At the transition-state theory on HSE06-D3(BJ)//r2SCAN+rVV10 level, the reaction [C7H5O2]* + Ru(tmm)(CO)3 → [C7H5O2]Ru(tmm)(CO)2* + CO (Ru(tmm)(CO)3 = tricarbonyl(trimethylenemethane)ruthenium) at a full inhibitor layer of benzoic acid (bound by PhCOOH + OH* → C7H5O2* + H2O; 3.4 per nm²), less one molecule per cell, on a-SiO2 (4.1 OH/nm²) (supercell area 1.45 nm², p_gas = 10 Pa) (remark: not checked against measurements; an unconfirmed saddle; one patch of a glass that a learned potential made; the slab has a lower form; with estimated vibrations) shows an Arrhenius Ea of the reaction from the adsorbed state at 250 °C of 1.83 eV, a log10[k(250 °C)/s⁻¹] for the adsorbed precursor state reacting of -3.5, a log10(k_rev/s⁻¹) at 250 °C of 7.9 and a log10 of the fraction of impinging molecules that react at 250 °C of -13.8.
According to transition-state theory on optB88-vdW//r2SCAN+rVV10, the reaction Ru(chd)(CO)3 → Ru(chd)(CO)2* + CO* (Ru(chd)(CO)3 = tricarbonyl(1,3-cyclohexadiene)ruthenium) at a full inhibitor layer of 3-hexyne (bound by hexyne → C6H9* + ½ H2; 2.7 per nm²) on pristine Cu(111) (supercell area 1.48 nm², p_gas = 10 Pa) (remark: not checked against measurements; with estimated vibrations) has an Arrhenius Ea of the reaction from the adsorbed state at 250 °C of 1.43 eV, a log10[k(250 °C)/s⁻¹] for the adsorbed precursor state reacting of -1.3, a log10(k_rev/s⁻¹) at 250 °C of 5.2 and a log10(r_fwd / s⁻¹) per site at 250 °C, reverse reaction neglected of -10.0.
According to transition-state theory on rev-vdW-DF2//r2SCAN+rVV10, the reaction Ru(tmm)(CO)3 → Ru(tmm)(CO)2* + CO* (Ru(tmm)(CO)3 = tricarbonyl(trimethylenemethane)ruthenium) at a full inhibitor layer of phenylphosphonic acid (bound by PhPO3H2 → PC6H6O3* + ½ H2; 4.5 per nm²), less one molecule per cell, on bare TiN(100) surface (supercell area 1.78 nm², p_gas = 10 Pa) (remark: not checked against measurements; a higher saddle may lie on the way; from a constrained structure, not a true saddle; with estimated vibrations) has an Arrhenius Ea of the reaction from the adsorbed state at 250 °C of 2.83 eV, a log10[k(250 °C)/s⁻¹] for the adsorbed precursor state reacting of -16.0, a log10(k_rev/s⁻¹) at 250 °C of -9.7 and a log10 of the fraction of impinging molecules that react at 250 °C of -30.0.
At the transition-state theory on ωB97M-V//r2SCAN+rVV10 level, the reaction O-H* + GaMe3 → O-GaMe2* + CH4 (GaMe3 = trimethylgallium) at a full inhibitor layer of (dimethylamino)trimethylsilane (bound by SiMe3(NMe2) + H* → SiC3H9* + C2H7N; 2.5 per nm²) on amorphous HfO2 with 6.7 OH per nm² (1.19 nm² cell, gas at 10 Pa) (remark: not checked against measurements; one patch of a glass that a learned potential made; with estimated vibrations) shows an Arrhenius Ea of the reaction from the adsorbed state at 250 °C of 0.78 eV, a log10[k(250 °C)/s⁻¹] for the adsorbed precursor state reacting of 5.6, a log10(k_rev/s⁻¹) at 250 °C of -5.3, a log10 of the desorption rate constant of the gaseous product in s⁻¹ at 250 °C of 12.8 and a log10 of the fraction of impinging molecules that react at 250 °C of -6.5.
According to transition-state theory on r2SCAN+rVV10, the reaction HfCl4 → HfCl3* + Cl* at a full inhibitor layer of 1-hexene (bound by BuCHCH2 → C6H11* + ½ H2; 4.4 per nm²) on bare Ru(0001) (1.57 nm² cell, gas at 10 Pa) (remark: not checked against measurements; from a constrained structure, not a true saddle; the inhibitors move aside, over an unknown barrier; the top may be a constrained point on the way into the layer; with estimated vibrations) has an Arrhenius Ea of the reaction from the adsorbed state at 250 °C of 1.08 eV, a log₁₀ of the Arrhenius prefactor for the surface reaction starting from the adsorbed state, in s⁻¹, at 250 °C of 12.4, a log10[k(250 °C)/s⁻¹] for the adsorbed precursor state reacting of 2.0, a log10(k_rev/s⁻¹) at 250 °C of 2.1 and a log10(r_fwd / s⁻¹) per site at 250 °C, reverse reaction neglected of -6.6.